Relaxed structures from a DFT study of interstitial H in amorphous In-Zn oxide (In:Zn = 1:5)

They can include metastable forms and reference structures, such as a clean host or a free molecule. Learned potentials proposed many of the starting structures, and made any amorphous part.

A periodic cell (HIn12O78Zn60, charge +1), relaxed in r2SCAN:
151
Lattice="12.2209 0 0 0 12.2209 0 0 0 12.2209" pbc="T T T"
O 5.218 6.809 0.029
Zn 7.692 1.177 0.085
Zn 3.473 5.896 0.316
In 4.927 11.698 0.323
O 5.562 1.755 0.397
Zn 10.408 6.066 0.49
O 11.991 0.636 0.643
O 2.773 4.011 0.615
Zn 6.545 5.467 0.587
O 0.158 5.772 0.606
O 0.393 10.126 0.587
Zn 3.541 2.221 0.655
Zn 10.363 1.92 0.75
Zn 1.488 11.812 0.83
In 10.719 11.145 0.895
Zn 0.359 3.793 0.993
O 9.199 0.307 1.143
O 10.376 7.945 1.099
O 8.422 5.816 1.197
O 7.072 9.154 1.238
O 2.914 7.644 1.317
In 4.941 8.539 1.285
Zn 1.185 8.561 1.292
Zn 8.398 7.793 1.604
O 5.37 4.729 1.949
O 10.8 3.326 1.978
O 7.952 2.768 2.052
O 4.929 10.666 2.166
In 5.906 2.78 2.33
O 3.765 2.417 2.627
Zn 2.966 4.271 2.607
Zn 9.093 4.458 2.562
Zn 0.228 5.832 2.671
O 1.979 11.766 2.721
Zn 8.595 1.05 2.786
Zn 6.675 10.193 2.918
O 1.018 4.064 2.96
O 0.637 7.756 2.994
O 10.865 10.488 2.95
O 5.612 7.653 3.129
In 10.793 8.169 3.317
O 10.646 5.998 3.432
Zn 2.623 7.571 3.401
Zn 5.151 5.851 3.521
O 8.721 8.65 3.46
Zn 3.509 10.811 3.458
O 7.571 11.8 3.508
Zn 0.224 11.45 3.584
Zn 11.363 2.553 3.743
O 3.148 5.793 3.802
In 2.59 1.337 3.934
Zn 9.126 10.615 3.87
O 0.503 1.179 4.243
O 9.692 1.561 4.285
O 6.217 2.169 4.343
O 2.976 9.192 4.348
Zn 7.087 7.985 4.362
O 8.506 4.566 4.53
Zn 6.105 0.202 4.681
O 4.065 0.031 4.78
Zn 8.063 2.724 4.777
O 6.39 9.777 4.945
Zn 1.18 4.103 4.964
O 5.272 4.894 5.221
Zn 10.335 5.134 5.158
O 2.729 2.939 5.415
Zn 4.772 3.041 5.396
O 11.533 3.609 5.472
O 10.893 8.217 5.531
Zn 4.649 9.159 5.485
O 0.376 10.846 5.469
Zn 7.085 5.129 5.827
Zn 3.446 5.745 5.842
O 9.386 10.943 5.778
Zn 1.892 9.819 5.921
O 1.253 5.769 5.983
O 7.41 7.049 6.011
Zn 0.236 7.303 6.04
Zn 0.746 0.475 6.051
In 9.618 0.704 6.207
O 4.172 7.468 6.404
Zn 11.034 9.989 6.417
Zn 9.254 7.491 6.544
O 6.419 12.191 6.599
O 8.423 2.259 6.696
In 7.521 10.416 6.846
O 3.543 10.198 6.895
In 4.345 12.129 7.037
O 11.446 0.969 7.117
O 4.794 2.085 7.147
O 10.028 5.74 7.094
O 2.281 0.73 7.307
Zn 11.627 2.922 7.306
Zn 5.897 7.296 7.263
O 1.245 8.392 7.344
Zn 9.026 4.028 7.577
O 7.11 4.273 7.62
Zn 6.68 2.225 7.658
O 3.16 4.961 7.691
O 8.994 9.025 7.726
In 2.953 2.85 7.781
Zn 3.163 8.411 7.79
O 6.151 9.174 7.845
Zn 1.16 5.255 7.874
H 1.938 0.483 8.222
O 0.987 3.322 8.35
O 11.585 10.379 8.251
O 8.283 11.548 8.648
Zn 12.044 12.195 8.688
O 10.264 3.167 8.789
O 5.514 6.445 8.995
Zn 7.682 8.349 9.01
Zn 0.27 8.747 8.997
Zn 3.716 5.968 9.201
Zn 6.904 5.155 9.314
O 0.025 5.784 9.345
In 10.219 6.391 9.251
O 4.728 11.84 9.263
O 8.215 6.572 9.422
Zn 5.102 9.918 9.362
In 9.838 10.422 9.454
O 7.086 1.861 9.556
O 3.756 8.424 9.599
Zn 6.715 12.161 9.611
O 1.401 0.319 9.745
Zn 9.256 1.631 9.694
O 10.726 8.336 9.844
O 3.735 2.573 10.023
O 10.677 0.317 10.055
Zn 11.576 3.932 10.051
Zn 3.245 0.598 10.191
O 6.689 9.14 10.466
Zn 5.498 7.613 10.557
Zn 5.672 2.696 10.691
O 2.658 5.618 10.72
Zn 2.306 3.663 10.854
O 0.97 8.313 10.856
Zn 0.099 1.121 10.992
O 10.175 5.115 11.023
O 6.685 4.358 11.117
Zn 0.866 6.351 11.067
Zn 2.688 9.005 11.125
O 0.485 3.047 11.357
Zn 8.582 4.155 11.384
O 9.078 2.327 11.548
O 9.664 10.147 11.578
O 6.803 11.787 11.607
Zn 11.21 8.708 11.7
O 4.167 9.83 11.917
Zn 7.713 10.043 11.855
O 3.061 0.452 12.206

A periodic cell (HIn12O78Zn60, charge +1), relaxed in HSE06:
151
Lattice="12.2209 0 0 0 12.2209 0 0 0 12.2209" pbc="T T T"
O 5.206 6.816 0.024
Zn 7.7 1.212 0.14
Zn 3.458 5.903 0.313
In 4.92 11.687 0.331
O 5.533 1.776 0.396
Zn 10.409 6.07 0.494
O 11.998 0.622 0.625
O 2.751 4.007 0.619
Zn 6.521 5.463 0.571
O 0.158 5.784 0.6
O 0.382 10.115 0.592
Zn 10.378 1.908 0.746
Zn 3.54 2.218 0.657
Zn 1.489 11.803 0.839
In 10.728 11.141 0.908
Zn 0.365 3.812 0.983
O 10.373 7.943 1.103
O 9.227 0.304 1.15
O 8.417 5.786 1.183
O 7.072 9.138 1.233
O 2.913 7.647 1.32
Zn 1.169 8.544 1.296
In 4.944 8.532 1.289
Zn 8.403 7.783 1.609
O 5.373 4.714 1.946
O 7.915 2.706 2.002
O 10.791 3.33 1.967
O 4.935 10.673 2.169
In 5.885 2.773 2.328
Zn 9.062 4.414 2.539
O 3.752 2.41 2.634
Zn 2.943 4.256 2.617
Zn 0.213 5.837 2.672
O 1.978 11.764 2.728
Zn 8.594 1.02 2.789
Zn 6.673 10.178 2.914
O 0.997 4.065 2.969
O 0.63 7.76 3.003
O 10.867 10.486 2.955
O 5.622 7.646 3.115
In 10.791 8.165 3.324
O 10.646 6.016 3.44
Zn 2.621 7.577 3.397
Zn 5.135 5.847 3.505
O 8.725 8.64 3.462
Zn 3.513 10.811 3.456
O 7.578 11.776 3.512
Zn 0.231 11.438 3.603
Zn 11.381 2.564 3.733
O 3.141 5.792 3.795
In 2.595 1.328 3.936
Zn 9.128 10.59 3.892
O 0.519 1.179 4.244
O 9.695 1.576 4.264
O 6.217 2.156 4.326
Zn 7.085 7.985 4.37
O 2.984 9.195 4.355
O 8.497 4.543 4.504
Zn 6.109 0.186 4.684
O 4.059 0.034 4.784
Zn 8.055 2.71 4.785
O 6.396 9.772 4.949
Zn 1.178 4.103 4.976
Zn 10.325 5.123 5.144
O 5.27 4.885 5.207
O 2.729 2.928 5.408
Zn 4.774 3.033 5.39
O 11.529 3.604 5.474
O 10.897 8.222 5.528
Zn 4.652 9.168 5.504
O 0.382 10.849 5.487
Zn 7.079 5.122 5.816
Zn 3.454 5.749 5.838
O 9.388 10.972 5.792
Zn 1.904 9.824 5.928
O 1.25 5.772 5.988
O 7.405 7.033 6.007
Zn 0.757 0.478 6.053
Zn 0.242 7.315 6.051
In 9.657 0.726 6.165
O 4.172 7.468 6.413
Zn 11.024 9.987 6.43
Zn 9.246 7.489 6.546
O 6.413 12.179 6.599
O 8.435 2.239 6.69
O 3.555 10.213 6.904
In 7.532 10.43 6.862
In 4.354 12.136 7.04
O 11.454 0.973 7.107
O 4.796 2.083 7.145
O 10.032 5.741 7.084
O 2.293 0.726 7.315
Zn 11.636 2.922 7.316
Zn 5.898 7.297 7.267
O 1.246 8.406 7.353
Zn 9.03 4.031 7.568
O 7.118 4.264 7.612
Zn 6.69 2.222 7.666
O 3.169 4.943 7.684
O 9.004 9.036 7.707
In 2.96 2.843 7.765
Zn 3.164 8.418 7.791
O 6.167 9.172 7.828
Zn 1.168 5.241 7.872
H 1.946 0.484 8.225
O 1.01 3.315 8.332
O 11.572 10.384 8.266
O 8.247 11.495 8.692
Zn 12.04 12.198 8.683
O 10.266 3.177 8.784
O 5.515 6.454 9.007
Zn 7.697 8.375 9.01
Zn 0.266 8.764 9.008
Zn 3.748 5.899 9.206
In 10.223 6.408 9.243
Zn 6.916 5.174 9.299
O 0.016 5.784 9.333
Zn 5.112 9.928 9.32
O 4.733 11.848 9.264
O 8.227 6.585 9.365
In 9.842 10.444 9.468
O 7.091 1.86 9.56
O 3.769 8.458 9.594
O 1.402 0.318 9.734
Zn 9.255 1.654 9.705
Zn 6.714 12.168 9.658
O 10.719 8.341 9.846
O 10.669 0.327 10.036
O 3.728 2.58 10.02
Zn 11.547 3.954 10.065
Zn 3.244 0.606 10.192
O 6.691 9.158 10.458
Zn 5.484 7.645 10.557
Zn 5.677 2.699 10.701
O 2.657 5.614 10.715
Zn 2.292 3.661 10.85
O 0.974 8.32 10.86
Zn 0.101 1.117 10.98
O 10.162 5.148 11.01
Zn 0.868 6.362 11.046
O 6.694 4.367 11.1
Zn 2.701 9.007 11.116
O 0.465 3.05 11.347
Zn 8.586 4.167 11.415
O 9.088 2.341 11.554
O 9.67 10.165 11.583
Zn 11.197 8.725 11.701
O 6.798 11.812 11.658
Zn 7.704 10.057 11.86
O 4.16 9.824 11.956
O 3.067 0.439 12.207
